First-principles data

Sc5InN6 [C2/m] was studied in PBEsol, where its lattice constant a equals 16.48 Å, its lattice constant b equals 3.187 Å, its lattice constant c equals 5.507 Å, its density equals 5.155 g/cm³, its mean distance to the nearest neighbour equals 2.217 Å and its β of the conventional cell equals 109.3 °.